Simulation summary

We ran r²SCAN on Re at the bcc Mo Σ9 (221)[1-10] symmetric tilt GB (substituting for Mo 2.2 Å from the boundary plane, one solute atom per 0.89 nm²) (remark: this method missed its lab check) and found that its dopant or impurity segregation energy, bulk Mo substitutional site as zero (negative if trapped) is -0.22 eV.